According to r2SCAN meta-GGA, the (0001) surface of Ta3In2C2 [P63/mmc] (slab: large) has an adsorption energy of H by r2SCAN of -0.04 eV, an adsorption energy of O by r2SCAN of -0.11 eV and an adsorption energy of H less that of O by r2SCAN of 0.08 eV.
At the r2SCAN meta-GGA level, a FeN2W(0001) slab [#194] (slab: large) shows an adsorption energy of H by r2SCAN of -0.86 eV, an adsorption energy of S by r2SCAN of -2.51 eV and an adsorption energy of H less that of S by r2SCAN of 1.64 eV.
At the r2SCAN meta-GGA level, a C4Hf2O3Zr4(001) slab [#11] (slab: large) shows an adsorption energy of H by r2SCAN of 0.42 eV.
At the r2SCAN meta-GGA level, an AsPd4Se7(010) slab [#4] (slab: large) shows an adsorption energy of H by r2SCAN of -0.23 eV, an adsorption energy of S by r2SCAN of 0.30 eV and an adsorption energy of H less that of S by r2SCAN of -0.54 eV.
At the r2SCAN meta-GGA level, a beta-GeTa3(110) slab shows an adsorption energy of H by r2SCAN of -0.99 eV, an adsorption energy of S by r2SCAN of -2.60 eV and an adsorption energy of H less that of S by r2SCAN of 1.61 eV.
According to r2SCAN meta-GGA, an I2Mn10Pd33Rh(001) slab [#38] (slab: large) has an adsorption energy of H by r2SCAN of -0.22 eV.
According to r2SCAN meta-GGA, the (001) surface of NiIr2ZnGaGe2 [P4/nmm] (slab: large) has an adsorption energy of H by r2SCAN of -0.51 eV, an adsorption energy of CO by r2SCAN of -0.50 eV and an adsorption energy of H less that of CO by r2SCAN of -0.02 eV.
According to r2SCAN meta-GGA, a BNi3Pt7(001) slab [#63] (slab: large) has an adsorption energy of H by r2SCAN of -0.57 eV, an adsorption energy of OH by r2SCAN of -1.30 eV and an adsorption energy of H less that of OH by r2SCAN of 0.73 eV.
At the r2SCAN meta-GGA level, a GaIr2O6(10-10) slab [#150] shows an adsorption energy of H by r2SCAN of -1.42 eV, an adsorption energy of CH3 by r2SCAN of -0.10 eV and an adsorption energy of H less that of CH3 by r2SCAN of -1.32 eV.
At the r2SCAN meta-GGA level, the (001) surface of PrSi [I41/amd] (slab: large) shows an adsorption energy of H by r2SCAN of -0.44 eV, an adsorption energy of N by r2SCAN of -1.18 eV and an adsorption energy of H less that of N by r2SCAN of 0.75 eV.
At the r2SCAN meta-GGA level, a Cu4Ga3OsTe8(101) slab [#81] (slab: large) shows an adsorption energy of H by r2SCAN of -0.42 eV, an adsorption energy of S by r2SCAN of -0.73 eV and an adsorption energy of H less that of S by r2SCAN of 0.31 eV.
According to r2SCAN meta-GGA, an InNi3Pt6Sb6Sn2(010) slab [#63] has an adsorption energy of H by r2SCAN of -0.40 eV.
At the r2SCAN meta-GGA level, a LaO7Sr2V2(001) slab [#139] (slab: large) shows an adsorption energy of H by r2SCAN of 0.43 eV.
According to r2SCAN meta-GGA, an AsPd3S5(001) slab [#19] has an adsorption energy of H by r2SCAN of -0.21 eV.
According to r2SCAN meta-GGA, an A15 GaMo3(100) slab (slab: large) has an adsorption energy of H by r2SCAN of -1.00 eV.
According to r2SCAN meta-GGA, a HgNbReTi(001) slab [#129] (slab: large) has an adsorption energy of H by r2SCAN of 0.57 eV.
According to r2SCAN meta-GGA, a CuSiZr(210) slab [#62] (slab: large) has an adsorption energy of H by r2SCAN of -0.59 eV.
At the r2SCAN meta-GGA level, an AlB2(0001) slab [#191] (slab: large) shows an adsorption energy of H by r2SCAN of -0.71 eV, an adsorption energy of S by r2SCAN of -2.34 eV and an adsorption energy of H less that of S by r2SCAN of 1.63 eV.
According to r2SCAN meta-GGA, an AlFeGa2Mn2(131) slab [#65] (slab: large) has an adsorption energy of H by r2SCAN of -0.46 eV.
At the r2SCAN meta-GGA level, a C6CrTi4V(11-2) slab [#10] (slab: large) shows an adsorption energy of H by r2SCAN of -0.37 eV, an adsorption energy of S by r2SCAN of -0.99 eV and an adsorption energy of H less that of S by r2SCAN of 0.62 eV.
At the r2SCAN meta-GGA level, the (100) surface of FePtGa2 [P21] (slab: large) shows an adsorption energy of H by r2SCAN of -0.23 eV, an adsorption energy of CO by r2SCAN of -1.04 eV and an adsorption energy of H less that of CO by r2SCAN of 0.81 eV.
According to r2SCAN meta-GGA, the (-111) surface of Mn4Al11 [P-1] (slab: large) has an adsorption energy of H by r2SCAN of -0.28 eV, an adsorption energy of N by r2SCAN of -1.14 eV and an adsorption energy of H less that of N by r2SCAN of 0.86 eV.
According to r2SCAN meta-GGA, a BTa4Te8(110) slab [#55] has an adsorption energy of H by r2SCAN of -0.18 eV, an adsorption energy of CH3 by r2SCAN of 0.42 eV and an adsorption energy of H less that of CH3 by r2SCAN of -0.60 eV.
At the r2SCAN meta-GGA level, a Cu2Ni3Sc(111) slab [#198] shows an adsorption energy of H by r2SCAN of -0.77 eV, an adsorption energy of N by r2SCAN of -0.79 eV and an adsorption energy of H less that of N by r2SCAN of 0.02 eV.
At the r2SCAN meta-GGA level, a C3NTi4(01-18) slab [#166] shows an adsorption energy of H by r2SCAN of -0.34 eV.
At the r2SCAN meta-GGA level, a Hg4NiPd3(201) slab [#123] (slab: large) shows an adsorption energy of H by r2SCAN of -0.30 eV, an adsorption energy of O by r2SCAN of 1.22 eV and an adsorption energy of H less that of O by r2SCAN of -1.52 eV.
According to r2SCAN meta-GGA, the (001) surface of Ni3Ru3Al4Te2 [P-4m2] has an adsorption energy of H by r2SCAN of -0.05 eV.
According to r2SCAN meta-GGA, a C3N3Y2Zr4(01-14) slab [#164] has an adsorption energy of H by r2SCAN of -0.45 eV.
At the r2SCAN meta-GGA level, an Au3Cu5Te(001) slab [#129] (slab: large) shows an adsorption energy of H by r2SCAN of 0.63 eV, an adsorption energy of CO by r2SCAN of -0.90 eV and an adsorption energy of H less that of CO by r2SCAN of 1.53 eV.
According to r2SCAN meta-GGA, a hcp Co(0001) slab has an adsorption energy of H by r2SCAN of -0.59 eV, an adsorption energy of N by r2SCAN of -0.08 eV and an adsorption energy of H less that of N by r2SCAN of -0.51 eV.